First-principles data

PW91 predicts that CuInSSe in P3m1 has a near-Fermi-level density of states (DOS, window half-width ≈ 0.4 eV) of 0.187 states/eV per atom.